Calculated properties

HSE06 run on m-HfO2, complex of a Ca dopant on a Hf site and a Sn dopant on a Hf site, charge -1, spin 1/2, about C1 symmetry, nucleus: O with 1 O at 2.16 Å and 3 Hf at 2.16 to 2.18 Å, 2.16 Å from the atom with the most spin (remark: this charge is never the stable one) finished: ¹⁷O A-tensor eigenvalue of smallest magnitude = 9.19 MHz, principal component of A(¹⁷O) with the second-largest magnitude = 9.92 MHz, largest-magnitude principal value of the ¹⁷O hyperfine tensor = -229 MHz, core contribution to the ¹⁷O Fermi contact term = 68.2 MHz
rev-vdW-DF2 run on α-cristobalite SiO2(101) surface with 4.9 single silanol groups per nm², band of the Si-O stretch of O bonded to In and Si (one mode per cell) at the reacting site after the step O-SiMe3* + InMe3 → O-InMe2* + SiMe4 (earlier: SiMe3(NMe2) binds at O-H and loses NMe2 as HNMe2), supercell cross-section 1.6 nm² (remark: not checked against measurements; the product may have lower forms) finished: out-of-plane IR intensity per cell = 160 km/mol